When interstitial carbon near the interfaces of SiO2 on the polar basal faces of 4H-SiC (2.4 Å into the 4H-SiC from interface 2, the C face, (000-1), of 4H-SiC against SiO2, bonded to 2 C at charge +2, bonded to 2 C + 2 Si at charge -2) is calculated with HISS (remark: one site in one model; shallow levels aren't counted), the most stable defect charge state at the valence-band edge of 4H-SiC is 2 e and the stable defect charge in the n-type limit (EF = E_CBM) of 4H-SiC is -1 e.